According to LDA, ordered HfS0.25Se1.25Te0.5 (P3m1, No. 156) (remark: doubtful: it includes the strain energy of another functional's geometry) has an E_f of -1.2 eV atom⁻¹.
At the PET-OMAD-S (machine-learned potential) level, B3PAsSb (P3m1, No. 156) shows an E_f of 0.1 eV atom⁻¹.
According to SevenNet-l3i5 (machine-learned potential), HfTi3O8 (Imm2) has an E_f of -3.1 eV atom⁻¹.
At the r²SCAN level, TiPb2NbO6 (Pmm2, No. 25) shows an E_f of -2.4 eV atom⁻¹.
At the PBE level, Sr2Pd2NiBi4 (I4/mmm, No. 139) shows an E_f of -0.5 eV atom⁻¹.
According to PBE, Ti2WC3 (I4/mmm, No. 139) has an E_f of -0.6 eV atom⁻¹.
At the PBEsol level, Zr2NbWC4 (C2/m, No. 12) shows an E_f of -0.7 eV atom⁻¹.
At the r²SCAN level, GaAlBi2 (P3m1) (remark: doubtful: it includes the strain energy of another functional's geometry) shows an E_f of 0.0 eV atom⁻¹.